{"compound": "CsCdI2Br", "space_group": "Fmmm", "method": "hybrid DFT (HSE06)", "remark": "doubtful: it includes the strain energy of another functional's geometry", "total-energy difference E − E(ordered Pmmm) [meV per atom]": 18.99}
{"compound": "Co3Ni3Cd2N2", "space_group": "P-4m2", "method": "DFT (r2SCAN)", "remark": "doubtful: it includes the strain energy of another functional's geometry", "total-energy difference E − E(ordered Pmmm) [meV per atom]": -0.570}
{"compound": "Ti2CdSi", "space_group": "P4/mmm", "method": "DFT-PBE", "remark": "doubtful: it includes the strain energy of another functional's geometry", "total-energy difference E − E(ordered Pmmm) [meV per atom]": 35.20}
{"compound": "ZrGe2SiO8", "space_group": "P2/m", "method": "SevenNet-l3i5 (machine-learned potential)", "total-energy difference E − E(ordered Pmmm) [meV per atom]": -24.72}